formula  space group  system  theory  remark  top zone-centre optical mode [cm-1]
BaSrAsI  R3m  +1.6% biaxial strain in the (11-20) plane, other dimensions held  r2SCAN  without LO-TO splitting  145
TaW₅Ti₂  No. 139  -  PET-OMat-S (machine-learned potential)  without LO-TO splitting  270
Co₂SnGe₂  No. 164  -  PET-OMat-S (machine-learned potential)  without LO-TO splitting  309
PtSeTe  No. 164  -1.5% uniaxial strain along [1-100]  HSE06+D3(BJ)  without LO-TO splitting  230